First-principles data

Within r2SCAN meta-GGA, lanthanum silver oxysulfide in Pcca is found to have a m*$_{DOS}$ (electrons) of 3.6 m0, a conduction-band effective DOS at 300 K of 1.7e+20 cm⁻³, an energy separation to the next conduction band of 0.01 eV, a m$_h$* of 1.0 m0, a density-of-states mass m$_d$* for holes of 1.1 m0 and a hole effective density of states (Nv) at 300 K of 2.7e+19 cm⁻³.
AlGaRaO$_4$ in P321 was studied in HSE06 hybrid DFT, where its calculated band-gap energy equals 4.9 eV.
Ir$_2$VNb in P4/mmm was studied in r2SCAN meta-GGA, where its N(E$_F$) including spin-orbit coupling equals 0.52 per eV per atom and its atomization energy per atom with SOC equals 6.54 eV atom⁻¹.
Within r2SCAN meta-GGA, ZnPd$_6$Zr in P4/mmm is found to have a compression modulus of 175 GPa.
VAl13 in C2/m was studied in r2SCAN meta-GGA, where its reflectivity at 450 nm equals 76 %, its reflectivity at 550 nm equals 77 %, its reflectivity at 633 nm equals 77 % and its reflectivity at 650 nm equals 76 %.
OsMnEuP$_2$ in I$\bar{4}$m2 was studied in r2SCAN meta-GGA, where its calculated band gap with SOC equals 0.00 eV.
NpZnSr$_2$S$_5$ in Cmc2$_1$ was studied in r2SCAN meta-GGA, where its average Bader volume per Sr atom equals 19.0 Å3, its average Bader volume per Zn atom equals 13.0 Å3, its average Bader volume per Np atom equals 18.9 Å3 and its average Bader volume per S atom equals 29.4 Å3.
clinoenstatite (magnesium metasilicate) in P2$_1$/c was studied in r2SCAN meta-GGA, where its second-order elastic constant C$_{44}$ equals 79.4 GPa, its second-order elastic constant C$_{55}$ equals 89.1 GPa, its second-order elastic constant C$_{66}$ equals 89.3 GPa, its second-order elastic constant C$_{15}$ equals -12.5 GPa, its second-order elastic constant C$_{25}$ equals -7.8 GPa and its second-order elastic constant C$_{35}$ equals -30.9 GPa.
ordered Hf$_{0.75}$Zr$_{0.25}$ in Imm2 was studied in r2SCAN meta-GGA, where its second-order elastic constant C$_{44}$ equals 54.2 GPa, its second-order elastic constant C$_{55}$ equals 55.6 GPa and its second-order elastic constant C$_{66}$ equals 54.0 GPa.
InPd$_2$Sc$_3$ in P4/mmm was studied in r2SCAN meta-GGA, where its enthalpy of formation equals -0.8 eV atom⁻¹.
Zr2CuAs in Amm2 was studied in r2SCAN meta-GGA, where its wavelength of the reflectance dip equals 700 nm and its dip reflectance equals 42 %.
Within r2SCAN+U+rVV10, TiMn$_5$O$_{12}$ in C2/m is found to have an average Bader volume per Mn atom of 6.8 Å3, an average Bader volume per Ti atom of 6.8 Å3 and an average Bader volume per O atom of 12.5 Å3.
Within r2SCAN+rVV10, Ga$_4$InAgTe$_8$ in C2 is found to have a second-order elastic constant C$_{46}$ of 0.2 GPa.
Within r2SCAN meta-GGA, silver disilicate in C2/m (remark: elastically unstable) is found to have a ρ of 6.35 g/cc. Experimentally, Ag6Si2O7 (monoclinic, P2/c) has a density of 6.58 g/cm³ (single crystal).
rhombohedral RbLi₃(NO₃)₄ in R32, No. 155 was studied in r2SCAN meta-GGA, where its average Rb Bader charge equals 0.89 e, its average Li Bader charge equals 0.93 e, its average N Bader charge equals 0.90 e and its average O Bader charge equals -0.61 e.
Within r2SCAN meta-GGA, PdNi$_4$Zr in F$\bar{4}$3m is found to have a compression modulus of 201 GPa.